First-principles data

[ωB97M-V//ωB97X-D3(BJ)] gas-phase dissociative ionization e⁻ + GeH(NMe2)2 → Ge(NMe2)2 + H⁺ + 2 e⁻ (remark: not checked against measurements): thermochemical threshold at 0 K = 14.72 eV
[r2SCAN-D4//ωB97X-D3(BJ)] process e⁻ + W(CO)(N₂) → W(N₂)⁻ + CO (DEA, gas phase) (remark: not checked against measurements; a ground state's spin is unsure): thermochemical threshold at 0 K = 0.80 eV
[ωB97M-V//ωB97X-D3(BJ)] the gas-phase dissociative electron attachment e⁻ + BH(OH2) → BH⁻ + H2O (remark: not checked against measurements; a structure keeps a stray imaginary mode; the neutral has a lower form): thermochemical threshold at 0 K = 0.21 eV
[B2GP-PLYP-D3(BJ)//ωB97X-D3(BJ)] gas-phase ion-pair formation e⁻ + Zr(MeCp)(OMe) → Zr(OMe)⁺ + MeCp⁻ + e⁻ (remark: not checked against measurements): thermochemical threshold at 0 K = 8.84 eV
[r2SCAN-D4//ωB97X-D3(BJ)] ionizing electron–SeH(SH) collision producing SeH + SH⁺ + 2e in the gas phase (remark: not checked against measurements): thermochemical threshold at 0 K = 12.71 eV
[B2GP-PLYP-D3(BJ)//ωB97X-D3(BJ)] gas-phase ion-pair formation e⁻ + AlCpH → AlCp⁺ + H⁻ + e⁻ (remark: not checked against measurements): thermochemical threshold at 0 K = 8.16 eV
[CCSD(T)//ωB97X-D3(BJ)] gas-phase dissociative ionization e⁻ + Sb(vinyl)Cl2 → Sb(vinyl)Cl + Cl⁺ + 2 e⁻ (remark: not checked against measurements): thermochemical threshold at 0 K = 16.25 eV
[B2GP-PLYP-D3(BJ)//ωB97X-D3(BJ)] the gas-phase ion-pair formation e⁻ + Hacac → CH3C(OH)CHCO⁺ + CH3⁻ + e⁻, parent molecule: acetylacetone (enol) (remark: not checked against measurements): thermochemical threshold at 0 K = 9.94 eV
[PBE0-D3(BJ)//ωB97X-D3(BJ)] process e⁻ + HfCl₃(OH) → HfCl₃⁻ + OH (DEA, gas phase) (remark: not checked against measurements): thermochemical threshold at 0 K = 4.43 eV
[r2SCAN-D4//ωB97X-D3(BJ)] gas-phase dissociative ionization e⁻ + WO2Me → W(O)Me⁺ + O + 2 e⁻ (remark: not checked against measurements): thermochemical threshold at 0 K = 15.14 eV
[B2GP-PLYP-D3(BJ)//ωB97X-D3(BJ)] the gas-phase dissociative electron attachment e⁻ + ClO3F → ClO2F⁻ (much stretched) + O (remark: not checked against measurements): thermochemical threshold at 0 K = -0.43 eV
[r2SCAN-D4//ωB97X-D3(BJ)] the gas-phase dissociative ionization e⁻ + Co(CO)(NO)(CNMe) → Co(CO)(CNMe)⁺ + NO + 2 e⁻, CNMe: methyl isocyanide (remark: not checked against measurements): thermochemical threshold at 0 K = 8.60 eV
[r2SCAN-D4//ωB97X-D3(BJ)] Cu⁻ production from gas-phase CuI by electron attachment with I atom loss (remark: not checked against measurements; includes a large, rough spin-orbit shift): thermochemical threshold at 0 K = 1.60 eV
[PBE0-D3(BJ)//ωB97X-D3(BJ)] gas-phase dissociative ionization e⁻ + AlEt → Al⁺ + C2H5 + 2 e⁻ (remark: not checked against measurements): thermochemical threshold at 0 K = 8.72 eV
[PBE0-D3(BJ)//ωB97X-D3(BJ)] electron-attachment-induced fragmentation of vapor-phase ZrCl₂Br into ZrClBr⁻ and neutral Cl (remark: not checked against measurements; a ground state's spin is unsure): thermochemical threshold at 0 K = 3.90 eV
[ωB97M-V//ωB97X-D3(BJ)] Cl⁻ + CHBr⁺ ion-pair channel of gas-phase CHClBr under electron impact (remark: not checked against measurements): thermochemical threshold at 0 K = 9.06 eV
[B2GP-PLYP-D3(BJ)//ωB97X-D3(BJ)] gas-phase dissociative ionization e⁻ + GeCl2(OMe) → GeCl2 + OCH3⁺ (rearranged) + 2 e⁻ (remark: not checked against measurements): thermochemical threshold at 0 K = 8.92 eV
[ωB97M-V//ωB97X-D3(BJ)] dissociative ionization channel e⁻ + GeH₂Cl → GeH₂⁺ + Cl + 2e⁻ (gas phase, cation as an ion–neutral complex) (remark: not checked against measurements): thermochemical threshold at 0 K = 11.72 eV
[CCSD(T)//ωB97X-D3(BJ)] appearance of Cl⁺ from gaseous ZrF₃Cl under electron impact (co-products: ZrF₃ + 2 e⁻) (remark: not checked against measurements): thermochemical threshold at 0 K = 17.98 eV
[r2SCAN-D4//ωB97X-D3(BJ)] the gas-phase dissociative electron attachment e⁻ + CHI3 → CHI2 + I⁻ (remark: not checked against measurements): thermochemical threshold at 0 K = -1.31 eV
[B2GP-PLYP-D3(BJ)//ωB97X-D3(BJ)] gas-phase dissociative electron attachment e⁻ + SnMe3I → SnMe3 + I⁻ (remark: not checked against measurements): thermochemical threshold at 0 K = 0.20 eV
[PBE0-D3(BJ)//ωB97X-D3(BJ)] the gas-phase dissociative ionization e⁻ + MoBr(CO)3 → Mo(CO)3 + Br⁺ + 2 e⁻ (remark: not checked against measurements): thermochemical threshold at 0 K = 14.80 eV
[r2SCAN-D4//ωB97X-D3(BJ)] gas-phase dissociative ionization e⁻ + GaMe(SMe) → Ga(SMe)⁺ + CH3 + 2 e⁻ (remark: not checked against measurements): thermochemical threshold at 0 K = 9.48 eV
[CCSD(T)//ωB97X-D3(BJ)] gas-phase ion-pair formation e⁻ + EtCHO → CH3CH2CO⁺ + H⁻ + e⁻, parent molecule: propanal (remark: not checked against measurements): thermochemical threshold at 0 K = 9.81 eV